Calculated properties

LiCl2 (P-1), (100) surface, 17.5 Å film
functional: DFT (PBEsol)
electron affinity: 4.3 eV